Computed values

formula & symmetry & case & functional & remark & result \\
\hline
AlInAsSb & R3m & (11$\bar{2}$0) facet, 7.8 Å film & DFT (LDA) & - & electron work function 4.17 eV \\
HfZrO4 & I-4m2 & neutral Hf-on-Zr antisite, 30-atom cell & DFT-r2SCAN & - & avg. 1NN radial relaxation around the defect (+ outward, − inward) -0.013 Å; largest displacement of a host atom 0.020 Å \\
CeLaO$_{2}$Te & I4mm & - & MACE-MPA-0 (machine-learned potential) & - & frequency of the lowest Γ-point optical mode (negative values denote imaginary frequencies) 69.73 cm⁻¹ \\
InSc$_{2}$N$_{3}$ & P$\bar{3}$m1 & indium-site cadmium (Cd$_\text{In}$), 1 in 6 & rSCAN & doubtful: it includes the strain energy of another functional's geometry & ΔE$_{sub}$ 1.74 eV \\
theta-Al$_{2}$O$_{3}$ & - & neutral aluminum vacancy (V$_\text{Al}$) (4-fold site), 30-atom cell, O-rich & MACE-MPA-0 (machine-learned potential) & - & formation enthalpy 4.39 eV \\
PbGeCl$_{4}$ & Pmn2$_{1}$ & - & DFT-PBE & doubtful & c-axis length 12.30 Å \\
BiPO$_{4}$ & Cmcm & (001) facet, 10.8 Å film & MACE-MPA-0 (machine-learned potential) & - & specific surface energy 0.36 J/m^2 \\
D023 HfAl3 & I4/mmm & Mo substituting for Hf, 1 in 10 & DFT (LDA) & - & density of states within about 0.4 eV of the Fermi energy 0.309 states/eV per atom \\
Ga2Sc3AlB2N8 & C2 & - & rev-vdW-DF2 & - & conduction-band effective mass 2.87 m_e \\
CaY$_{2}$Se$_{4}$ & Fd$\bar{3}$m & - & PET-MAD-S 1.6 (machine-learned potential) & - & ΔH$_{f}$ -2.19 eV per atom \\
Pt$_{2}$GeSi & P2$_{1}$/m & (010) facet, 7.3 Å film & revPBE & - & density of states within about 0.2 eV of the Fermi energy 0.385 states/eV per atom \\
MgO & - & (110) film, about 8 Å thick, with Cd for the outermost Mg & HSE06@PBE & - & computed minimum direct energy gap 2.416 eV \\
PbSi5C6 & P3m1 & neutral Cu interstitial, 36-atom cell & revPBE & - & computed E$_{LUMO}$ − E$_{HOMO}$ 0.000 eV \\
C15 Ni$_{2}$Sc & - & nickel-site copper (Cu$_\text{Ni}$), 1 in 16 & MACE-MPA-0 (machine-learned potential) & - & ΔE$_{sub}$ 0.36 eV \\
Mo$_{2}$VTaO$_{11}$ & R3m & - & PBE+D3(BJ) & - & ΔH$_{f}$ -2.21 eV per atom \\
Ti$_{4}$CN$_{3}$ & C2/m & (010) facet, 6.0 Å film & DFT (LDA) & - & specific surface energy 3.58 J/m^2 \\